## niobium dioxide (NbO<sub>2</sub>) (No. 61)
DFT (r2SCAN) results
ħω_p: 0.72 eV
rms electron group velocity at E<sub>F</sub>: 1.39 ×10⁵ m/s
interconnect figure of merit ρλ: 140 ×10⁻¹⁶ Ω m²
plasma frequency along the direction where it is lowest: 0.15 eV
maximum plasma frequency: 0.92 eV
figure of merit ρλ along the optimal transport axis: 87.0 ×10⁻¹⁶ Ω m²

## BaLaTe<sub>2</sub> (No. 194)
r2SCAN+rVV10 results
ħω_p: 3.10 eV
rms electron group velocity at E<sub>F</sub>: 5.09 ×10⁵ m/s
interconnect figure of merit ρλ: 27.2 ×10⁻¹⁶ Ω m²
plasma frequency along the direction where it is lowest: 2.91 eV
maximum plasma frequency: 3.44 eV
figure of merit ρλ along the optimal transport axis: 22.2 ×10⁻¹⁶ Ω m²

## RuAl<sub>5</sub> (No. 140)
DFT (r2SCAN) results
ħω_p: 3.54 eV
rms electron group velocity at E<sub>F</sub>: 4.29 ×10⁵ m/s
interconnect figure of merit ρλ: 17.8 ×10⁻¹⁶ Ω m²
plasma frequency along the direction where it is lowest: 3.53 eV
maximum plasma frequency: 3.55 eV
figure of merit ρλ along the optimal transport axis: 17.3 ×10⁻¹⁶ Ω m²

## AlEu3MnS7 (P63)
DFT (r2SCAN) results
ħω_p: 0.44 eV
rms electron group velocity at E<sub>F</sub>: 0.40 ×10⁵ m/s
interconnect figure of merit ρλ: 113 ×10⁻¹⁶ Ω m²
plasma frequency along the direction where it is lowest: 0.38 eV
maximum plasma frequency: 0.47 eV
figure of merit ρλ along the optimal transport axis: 103 ×10⁻¹⁶ Ω m²

## Ra<sub>2</sub>NiCoS<sub>4</sub> (No. 99)
DFT (r2SCAN) results
ħω_p: 0.74 eV
rms electron group velocity at E<sub>F</sub>: 1.71 ×10⁵ m/s
interconnect figure of merit ρλ: 186 ×10⁻¹⁶ Ω m²
plasma frequency along the direction where it is lowest: 0.46 eV
maximum plasma frequency: 0.84 eV
figure of merit ρλ along the optimal transport axis: 162 ×10⁻¹⁶ Ω m²

## Sc<sub>2</sub>MoRu<sub>5</sub>B<sub>2</sub> (No. 127)
DFT (r2SCAN) results
ħω_p: 3.58 eV
rms electron group velocity at E<sub>F</sub>: 3.32 ×10⁵ m/s
interconnect figure of merit ρλ: 14.0 ×10⁻¹⁶ Ω m²
plasma frequency along the direction where it is lowest: 2.58 eV
maximum plasma frequency: 5.01 eV
figure of merit ρλ along the optimal transport axis: 7.59 ×10⁻¹⁶ Ω m²

## V6IrSi (Pm-3)
DFT (r2SCAN) results
ħω_p: 3.12 eV
rms electron group velocity at E<sub>F</sub>: 2.08 ×10⁵ m/s
interconnect figure of merit ρλ: 12.0 ×10⁻¹⁶ Ω m²

## YPd<sub>2</sub>Ga<sub>3</sub> (No. 63)
DFT (r2SCAN) results
ħω_p: 4.09 eV
rms electron group velocity at E<sub>F</sub>: 4.70 ×10⁵ m/s
interconnect figure of merit ρλ: 15.4 ×10⁻¹⁶ Ω m²
plasma frequency along the direction where it is lowest: 3.63 eV
maximum plasma frequency: 4.65 eV
figure of merit ρλ along the optimal transport axis: 12.5 ×10⁻¹⁶ Ω m²

## La<sub>4</sub>Cu<sub>5</sub>As<sub>8</sub> (No. 38)
DFT (r2SCAN) results
ħω_p: 3.53 eV
rms electron group velocity at E<sub>F</sub>: 7.88 ×10⁵ m/s
interconnect figure of merit ρλ: 34.6 ×10⁻¹⁶ Ω m²
plasma frequency along the direction where it is lowest: 0.78 eV
maximum plasma frequency: 4.30 eV
figure of merit ρλ along the optimal transport axis: 23.6 ×10⁻¹⁶ Ω m²

## La<sub>2</sub>Rh<sub>4</sub>ZnGa<sub>3</sub> (No. 115)
DFT (r2SCAN) results
ħω_p: 3.37 eV
rms electron group velocity at E<sub>F</sub>: 4.34 ×10⁵ m/s
interconnect figure of merit ρλ: 19.8 ×10⁻¹⁶ Ω m²
plasma frequency along the direction where it is lowest: 2.63 eV
maximum plasma frequency: 3.69 eV
figure of merit ρλ along the optimal transport axis: 16.6 ×10⁻¹⁶ Ω m²

## TlAgMnBr6 (P312)
r2SCAN+U+rVV10 results
ħω_p: 0.76 eV
rms electron group velocity at E<sub>F</sub>: 2.48 ×10⁵ m/s
interconnect figure of merit ρλ: 298 ×10⁻¹⁶ Ω m²
plasma frequency along the direction where it is lowest: 0.75 eV
maximum plasma frequency: 0.79 eV
figure of merit ρλ along the optimal transport axis: 275 ×10⁻¹⁶ Ω m²

## Fe2NiRh (I4/mmm)
DFT (r2SCAN) results
ħω_p: 6.17 eV
rms electron group velocity at E<sub>F</sub>: 4.76 ×10⁵ m/s
interconnect figure of merit ρλ: 8.21 ×10⁻¹⁶ Ω m²
plasma frequency along the direction where it is lowest: 6.04 eV
maximum plasma frequency: 6.43 eV
figure of merit ρλ along the optimal transport axis: 8.18 ×10⁻¹⁶ Ω m²